Compound & System & Theory & Remark & Result \\
\hline
amorphous Hf2Si2O5N2 & reaction Hf-N + H2 → Hf-H + H-N of one molecule with one Hf-N bond, at one 2.05 Å bond picked for a low transition state, with the attacked Hf bonded to 4 O and 1 N, and the leaving N to 1 Si and 2 Hf at angles of 99° and 122° to the bond & rev-vdW-DF2 on r2SCAN+rVV10 geometries & barely checked against measurements; a learned potential made the glass; probably about 0.2 eV too low, to judge by coupled cluster on molecules; the search is unsure in glasses with a metal; the attacked bond doesn't fully break & transition-state energy (relative to the free gas and the empty glass) 0.75 eV; activation barrier (from the molecule's lowest state beside the bond) 0.24 eV \\
am-SiO$_2$ with a surface OH concentration of 4.1 per nm² & C atom (in C12H14Hf; bonded to H, 2 C and Hf; one of 8 alike) of the adsorbed product of the step O-H* + O-Hf(MeCp)2(OMe)* → (O)2Hf(MeCp)2* + MeOH (earlier: Hf(MeCp)2Me(OMe) binds at O-H and loses Me as CH4), surface coverage 0.69 nm⁻² & PBEsol ΔSCF on r2SCAN+rVV10 geometries & not checked against measurements; one small patch, and a learned potential made the glass; the surface is metastable, as it has a lower form; the product may have lower forms & core-level C 1s binding-energy shift (relative to C bonded to H, 2 C and Hf in gaseous Hf(MeCp)2Me(OMe), a mean over 4 such atoms) 0.35 eV \\